DFT results

N_O defect near the interface between amorphous HfO₂ and the amorphous InGa₃Zn₂O₈ beneath it, z = 5.5 Å into a-HfO₂ (z = 0 at interface 1), bonding neighbors: 4 Hf by HISS (remark: one site in one model; shallow levels aren't counted; includes a wider rearrangement of the stack; a more oxidized form may be more stable) -> stable charge with the Fermi level at the VBM of amorphous InGa3Zn2O8 5 e, stable charge with the Fermi level at the CBM of amorphous InGa3Zn2O8 -1 e
CO adsorbed on bare Au(111), coverage 0.86 per nm², intact by r2SCAN+rVV10 (remark: the real surface's reconstruction is left out) -> net Bader charge on the adsorbate 0.02 e, work function change on adsorption -0.22 eV
Si-terminated MnP-type RhSi(011) (axes b < a < c) precovered with 20.2 Rh per nm² with adsorbed atomic H, lateral cell area: 1.58 nm² by rev-vdW-DF2 (remark: this method missed its lab check on clean surfaces) -> formation energy (against H2(g)) -0.54 eV, change in adsorption energy from the clean surface (positive if weaker) -0.26 eV
wurtzite ZnO (P63mc), Pb on Zn's site, charge +1, spin 1/2, about C3v symmetry, nucleus: O with 4 Zn at 1.98 to 2.02 Å, 3.16 Å from the atom with the most spin by PBEsol on HSE06 geometries -> isotropic ¹⁷O hyperfine coupling a -2.15 MHz, axial ¹⁷O hyperfine coupling b (A∥ = a + 2b) -2.21 MHz, quadrupole coupling eQVzz/h of ¹⁷O 0.41 MHz, net spin on the atom (in its Voronoi cell) 0.013 electrons
an O vacancy near the interface of SiO2 on relaxed Si0.75Ge0.25(001), 0.0 Å into the amorphous SiO2 from interface 1, at a site bonded to 2 Si, Fermi level at the VBM of Si0.75Ge0.25, against O2 molecules by HSE06 (remark: one site in one model; not checked against measurements) -> formation energy (charge 0) 4.50 eV
Si₄O₅N₂ in the amorphous state, reaction Si-N + HBr → Si-Br + H-N of one molecule with one Si-N bond, one site chosen for a low-lying product: 1.75 Å bond, attacked Si with 2 O and 2 N neighbors, leaving N with 3 Si neighbors, angles to the bond 88° and 137° by r2SCAN+rVV10 (remark: a learned potential made the glass) -> zero-point correction to the energy of the molecule beside the bond before it reacts (relative to the free gas and the empty glass) 0.06 eV, zero-point correction to the transition-state energy (relative to the free gas and the empty glass) -0.01 eV, zero-point correction to the reaction energy (from the free gas and the empty glass) 0.15 eV
In-doped ZnSe (F-43m, 3.4×10²⁰ cm⁻³, 1.56% of Zn sites substituted), neutral dopants arranged periodically, fixed undoped r2SCAN cell, without spin-orbit interaction by r2SCAN (remark: the same calculation in HSE06 missed its lab check) -> calculated change in the band gap (undoped host with as many electrons in jellium) -0.008 eV, rise of the absorption edge (undoped host with as many electrons in jellium) 0.947 eV, optical effective mass (undoped host with as many electrons in jellium) 0.300 m_e, unscreened plasma energy (undoped host with as many electrons in jellium) 1.26 eV
pristine CoSi₂(111) terminated by a complete Si–Co–Si triple layer, Cl atom (in Cl2Ga; bonded to Ga, and to Si of the surface) of reacted GaCl3 (split into Cl2Ga (on Co and Si) and Cl (on Co and Si)), adsorbed at an areal density of 0.91/nm² by r2SCAN on r2SCAN+rVV10 geometries (remark: other products may be lower) -> Bader charge of Cl (ground state) -0.69 e, Bader charge of Cl (with the core hole, counting its charge) -0.07 e, adsorbate's gain of Bader electrons with the core hole (which overstates the charge transfer) 0.53
B1 magnesium monoxide, N-on-O substitution neighboring an interstitial H atom, charge +1, Cs but nearly C3v symmetry, local vibrational mode: the 3rd highest of 3, a bend or wag of H across its bond to N by PBEsol at r2SCAN's lattice -> harmonic wavenumber 1034 cm-1
clean Ru(0001), C atom (bonded to 3 H and N; one of 6 alike) of intact adsorbed HfCp(NMe2)3, adsorbed at an areal density of 0.99/nm² by RPBE ΔSCF on r2SCAN+rVV10 geometries (remark: not checked against measurements) -> core-level C 1s binding-energy shift (relative to C bonded to 3 H and N in gaseous HfCp(NMe2)3, after adding the adsorbate-free surface's work function) -0.28 eV
layer of adsorbed AlCl on aluminum-terminated NiAl (100), lateral cell area: 1.0 nm² by rev-vdW-DF2 -> work function (5.0 per nm²) 5.28 eV, mean Bader charge per adsorbate (5.0 per nm²) -0.22 e, work function (6.0 per nm²) 5.21 eV, mean Bader charge per adsorbate (6.0 per nm²) -0.24 e, work function (7.0 per nm²) 5.29 eV, mean Bader charge per adsorbate (7.0 per nm²) -0.22 e
(100) ScF₃ at the fivefold site, ligand transfer F* + Hacac → acac* + HF, which hands acac to a top Sc atom (originally bonded to 5 F), A = 1.62 nm² per surface cell by RPBE//r2SCAN+rVV10 (remark: r2SCAN+rVV10 missed its lab check on barriers; a higher saddle may lie on the way; a lower path may exist; a more strongly bound state lies off this path) -> overall barrier (largest rise from any state to a later one, desorption included) 1.40 eV